tetragonal (P42/nmc) Hf0.5Zr0.5O2 with Cd on 6.25% of the cation sites and compensating vacancies on 3.12% of the O sites, stress-free, one quasi-random Hf15Zr15Cd2O62 cell / DFT (PBEsol) (remark: not checked against measurements; the tetragonal cell is distorted, and is tetragonal only on average) / shortest lattice parameter of the pseudocubic cell 5.093 angstrom / pseudocubic lattice parameter b_pc, with a_pc ≤ b_pc ≤ c_pc 5.095 angstrom / longest edge of the pseudocubic cell 5.142 angstrom
gaseous ZrCpCl⁻, quartet, anion of: chloro(cyclopentadienyl)zirconium / ωB97X-D3(BJ) (remark: a ground state's spin is unsure) / min. Zr-C distance (centre to ligand) 2.448 angstrom / longest centre–ligand distance r_max(Zr–C) 2.459 angstrom / Zr–Cl separation 2.482 angstrom / angle between the Zr–Cl bond and the Zr–Cp centroid vector 177 °
substitutional Cl at the O site in amorphous InGaZnO4 quenched at 3 K/ps, oxygen position formerly bound to one zinc (1.98 Å) and three indium atoms (2.15, 2.17, 2.19 Å) / HISS (remark: a learned potential made the glass; not checked against measurements; one site in one model; includes a lasting rearrangement of the glass) / (-/+) thermodynamic transition level below the conduction band edge -0.69 eV
CH3C(CH2)OH on Ru(10-15) / r2SCAN+rVV10//rev-vdW-DF2 (remark: the same calculation in rev-vdW-DF2 missed its lab check on binding energies) / adsorption free energy in the harmonic approximation at 200 °C and 10 Pa -0.90 eV / adsorption free energy in the harmonic approximation at 300 °C and 10 Pa -0.63 eV / adsorption free energy in the harmonic approximation at 400 °C and 10 Pa -0.37 eV
an isolated pair of neutral Sr and Hg atoms, lowest electronic state found, relative to the separate atoms / scalar-relativistic PBE0 (remark: not checked against measurements) / interatomic potential energy U(r) at r = 2.4 Å 2.330 eV / interatomic potential energy U(r) at r = 2.6 Å 1.232 eV / interatomic potential energy U(r) at r = 2.8 Å 0.606 eV / interatomic potential energy U(r) at r = 3 Å 0.256 eV / interatomic potential energy U(r) at r = 3.25 Å 0.035 eV / interatomic potential energy U(r) at r = 3.5 Å -0.058 eV
S-for-Al substitution at the coincidence-type interphase boundary between (111)-oriented Al3Sc and (0001)-oriented Ti, interfacial solute density of one atom per 0.87 nm², 1:4 surface cells in coincidence at 0°, titanium layer strained by -1.6% and -1.6% / RPBE (remark: the same calculation in r2SCAN missed its lab check; an idealized interface, with no sites tried inside the Ti; the conductor would break within itself first) / solute-induced change in the work of separation per solute atom in the Rice-Wang model, solute on the Ti side after fracture (negative = embrittling) -1.67 eV
amorphous SiO2 with 4.1 OH/nm², reaction O-H* + Hf(NEtMe)4 → O-Hf(NEtMe)3* + HNEtMe (with further changes of bonds; Hf(NEtMe)4 = tetrakis(ethylmethylamido)hafnium), lateral cell area: 1.45 nm² / ωB97M-V//r2SCAN+rVV10 (remark: not checked against measurements; one patch of a glass that a learned potential made; other bonds change too; the slab has a lower form) / adsorbed-product state energy with respect to the isolated reactants -3.53 eV / reaction energy between isolated reactants and isolated products -2.01 eV / desorption energy of the gaseous by-product 1.51 eV
corundum (aluminum oxide), carbon-fluorine pair (CAl–FO), charge 0, C1 symmetry, local vibrational mode: the 2nd highest of 2 / r2SCAN meta-GGA (remark: may lie within the host's longitudinal optical band) / fraction of the mode's kinetic energy localized on the defect's C atom 0.25 / kinetic energy distribution (KED) fraction for one oxygen atom in the vicinity of the defect 0.22 / mode kinetic energy fraction on O at 1.50 Å from the defect's C 0.04 / mode kinetic energy fraction on O at 1.52 Å from the defect's C 0.03 / mode kinetic energy fraction on O at 1.49 Å from the defect's C 0.02 / tilt of the defect C atom's oscillation direction away from the c-axis 84 °
freestanding (100)-oriented film of rocksalt MgO (Fm-3m, 8 cation layers thick), (2×2) cell, 1 NH3(ads)/35 Å² on each side / r2SCAN+rVV10 (remark: the same calculation in HSE06 missed its lab check; sensitive to the arrangement of H; the k-mesh can miss a band edge) / ionisation energy I from bulk E_v (mean of top and bottom faces) 3.96 eV
1L-AlTe (GaSe type) on polar 1L α-In2Se3, 1×1 on 1×1 cells, the polar layer strained to fit, the polar layer's dipole towards GaSe-type AlTe, which lies on its fourfold side / optB86b-vdW (remark: not checked against measurements) / interlayer cohesive energy 19.18 meV/Å^2 / vertical distance between the nearest atomic planes of adjacent layers 3.160 angstrom / vacuum-to-vacuum electrostatic potential step (top minus bottom) 1.310 V
amorphous In-Ga-Zn oxide (In:Ga:Zn = 5:1:3), O atom (bonded to 3 In and 1 Zn; 2.83 Å from the defect) at interstitial H (charge +1; as a hydroxyl; nearest metals Zn at 2.3 Å, Zn at 2.6 Å, In at 2.6 Å, In at 2.6 Å and Ga at 2.8 Å) / r2SCAN meta-GGA (remark: such values missed their lab check; a learned potential made the glass) / C_Q(¹⁷O) -1.72 MHz / asymmetry parameter η of the electric field gradient tensor 0.35
Al(CH3)2Br adsorbed on the (110) facet of Al3Ta with Al as the terminating layer / optB88-vdW//rev-vdW-DF2 (remark: the same calculation in rev-vdW-DF2 missed its lab check) / energy of adsorption (negative = exothermic) -1.52 eV / formation energy referenced to solid Al and gas-phase HBr, CH4 and H2 -1.58 eV
a-Si3N4 with an areal density of 4.3 per nm² for NH2 and 4.3 per nm² for NH, reaction W(CO)6 → W(CO)5* + CO, lateral cell area: 1.16 nm² / r2SCAN+rVV10 (remark: this method missed its lab check on barriers; its edge-sharing tetrahedra may be unusually reactive; one patch of a glass that a learned potential made; the slab has a lower form) / E_TS − E_IS, with the adsorbed state as initial state (IS) 1.28 eV / transition-state energy relative to the separated reactants 0.70 eV
indium zinc oxide (amorphous, 1 In per 3 Zn), In atom (bonded to 5 O; 2.90 Å from the defect) at interstitial H (charge +1; as a hydroxyl; nearest metals Zn at 2.4 Å, Zn at 2.5 Å, Zn at 2.5 Å, Zn at 2.5 Å and In at 2.6 Å) / HSE06 on r2SCAN geometries (remark: such values missed their lab check, which had only other elements; a learned potential made the glass; the sign means little, as η is near 1) / ¹¹⁵In NMR quadrupolar coupling parameter C_Q -221 MHz
pristine Rh(111), surface Rh atom (bonded to 9 Rh, and to S of the adsorbate; 0.1 Å above the adsorbate-free surface's top heavy atom; one of 3 alike) beside adsorbed atomic S, adsorbate coverage of 1.01 per nm² / r2SCAN+rVV10 / shortest Rh–Rh bond length 2.64 angstrom / maximum Rh–Rh bond length 2.76 angstrom / d(Rh–S_ads) 2.24 angstrom
pair of neutral H and Y atoms in vacuum, lowest state found, referenced to the free atoms / scalar-relativistic r2SCAN (remark: not checked against measurements) / interatomic potential energy U(r) at r = 0.05 Å 7492.3 eV / interatomic potential energy U(r) at r = 0.07 Å 4694.8 eV / interatomic potential energy U(r) at r = 0.1 Å 2756.3 eV / interatomic potential energy U(r) at r = 0.125 Å 1919.6 eV / interatomic potential energy U(r) at r = 0.15 Å 1395.7 eV / interatomic potential energy U(r) at r = 0.2 Å 807.9 eV
amorphous HfO2 with 6.7 OH/nm², reaction O-H* + HfCl4 → O-HfCl3* + HCl at a full inhibitor layer of butylphosphonic acid (bound by BuPO3H2 + OH* → PC4H10O3* + H2O; 3.3 per nm²), lateral cell area: 1.19 nm² / optB88-vdW//r2SCAN+rVV10 (remark: not checked against measurements; one patch of a glass that a learned potential made; the top may be a constrained point on the way into the layer) / transition-state energy relative to the separated reactants -0.37 eV / E_TS − E_IS, with the adsorbed state as initial state (IS) 0.89 eV / shift of the transition-state energy by the inhibitor, inhibited less uninhibited surface, each at its best site 1.12 eV
HF2⁻-induced Si–Si cleavage of SiH2(OH)-SiH2OH in water (cluster model for Si), 3 additional explicit H₂O, etchant at 1 mol L⁻¹, associative reaction path / LC-ωPBE-D3(BJ)/SMD//B3LYP-D4 (remark: this method missed its lab check) / Gibbs free energy barrier at 25 °C (largest rise from the reactants or any preceding minimum) 88.2 kJ mol⁻¹ / per-bond log10 TST rate (rate in s⁻¹) for 1 M etchant at T = 25 °C -2.7
boron-doped amorphous silica (4 B per 15 Si, Si30B8O72 supercell), reaction Si-O + H2O → Si-OH + H-O of one molecule with one Si-O bond, product of attack on Si with 4 O ligands, at one bond of length 1.62 Å selected for a low TS, leaving O attached to 2 Si at 149° relative to the bond / r2SCAN+rVV10 (remark: the glass is a bond-switching model) / distance of the departing oxygen atom from the attacked silicon atom 2.97 angstrom / internuclear distance r between the attacked silicon and the oxygen of the attacking molecule 1.61 angstrom / distance of the transferred hydrogen atom from the molecule's oxygen atom 3.27 angstrom / leaving O–transferred H separation 0.97 angstrom
Ni(CO)4 on Ni/Si-terminated NiSi(111) / rev-vdW-DF2 (remark: some starts fell apart, so it may be short-lived) / ΔZPVE on adsorption 0 eV / q_Bader(ads) -2.30 e / ΔWF on adsorption, 1.16 nm² per adsorbate 0.13 eV / highest harmonic wavenumber of the adsorbate 2069 1/cm
interstitial O in amorphous In-Ga-Zn-O with an In:Ga:Zn atomic ratio of 1:1:2, peroxide site, bond lengths at q = 0: O(1)–Ga 1.89 Å, O(1)–Ga 1.97 Å, O(2)–Zn 2.10 Å, O(2)–In 2.14 Å / HISS (remark: a learned potential made the glass; not checked against measurements, and a related check on crystals missed; a single hole may be bound too weakly; one site in one model; includes a lasting rearrangement of the glass) / defect correlation energy U_eff -0.60 eV
(10-14) CoCl2 surface, reaction Co* + Cl* + HI(g) → CoI* + HCl(g) at a top Co atom (originally bonded to 5 Cl), lateral cell area of 1.49 nm² / HSE06-D3(BJ)//r2SCAN+rVV10 (remark: not checked against measurements) / reaction energy for uptake of the ligand -0.23 eV
NH3 adsorbed on W(110) / detailed balance with unit sticking on rev-vdW-DF2 (remark: this method missed its lab check on binding energies) / log10 of the desorption rate constant in s⁻¹ at 200 °C 3.5 / log10 of the desorption rate constant in s⁻¹ at 300 °C 5.5 / log10 of the desorption rate constant in s⁻¹ at 400 °C 6.9
HZO (HfZrO4) (space group Pc), silicon-hydrogen pair (Si_{Hf}–H_{i}), polar orthorhombic phase, Hf and Zr in alternate (001) planes, charge +1, atom: Si with 6 O at 1.77 to 1.88 Å, part of the defect / r2SCAN ΔSCF (remark: such values missed their lab check; the frozen core may make Si's shifts 10 to 20% too large) / Si 2p binding energy minus that of silicon substituting for hafnium in charge state 0 0.19 eV / initial-state Si 2p binding-energy shift with respect to the Si_Hf defect with charge 0 0.51 eV / final-state contribution to the Si 2p core-level shift relative to Si on the Hf site in charge state 0 -0.32 eV
wurtzite AlN with Gd on 8.33% of the cation sites, (0001) film at -2% biaxial strain, one quasi-random Al44Gd4N48 cell / DFT-LDA (remark: not checked against measurements) / longitudinal sound velocity v_33^D 9.73 km/s
gas-phase dissociative electron attachment e⁻ + Mn(allyl)2 → Mn(allyl)⁻ + allyl / ωB97M-V//ωB97X-D3(BJ) (remark: not checked against measurements; a ground state's spin is unsure) / thermodynamic threshold (T = 0 K) 1.39 eV
gas-phase ion-pair formation e⁻ + Te(OMe) → Te⁻ + OCH3⁺ (rearranged) + e⁻ / ωB97M-V//ωB97X-D3(BJ) (remark: not checked against measurements) / thermodynamic threshold (T = 0 K) 7.34 eV
gaseous Ru(CO)2(NH3), name: amminedicarbonylruthenium / PBE0-D3(BJ)//ωB97X-D3(BJ) (remark: not checked against measurements) / ionisation energy (vertical) 6.70 eV / adiabatic ionisation energy 6.57 eV / E(neutral) − E(anion) with both at the neutral equilibrium geometry 0.54 eV / adiabatic electron affinity (AEA) 0.64 eV / vertical detachment energy of the anion 0.75 eV
the gas-phase reaction TaI5 → TaI4 + I / optB88-vdW//PBE0-D3(BJ) (remark: not checked against measurements) / heat of reaction, ΔH, at 298 K 203.0 kJ mol⁻¹
substitutional F at a top-layer Si site of the Si-terminated TaSi2(10-12) surface, F displaced from the lattice site after relaxation / rev-vdW-DF2 / vertical offset of F above the highest atoms of the clean substrate 0.40 angstrom / F off-centering distance 1.60 angstrom / shortest F–Ta distance 2.13 angstrom / Bader charge on F -0.73 e / maximum displacement of the host atoms 0.13 angstrom
gaseous Sc(OMe)2⁻, singlet, anion of: dimethoxoscandium / ωB97M-V//ωB97X-D3(BJ) / E(triplet) − E(singlet) 0.74 eV
the gas-phase dissociative ionization e⁻ + PMe2(OtBu) → PMe(OtBu)⁺ + CH3 + 2 e⁻ / ωB97M-V//ωB97X-D3(BJ) (remark: not checked against measurements) / thermodynamic threshold (T = 0 K) 9.74 eV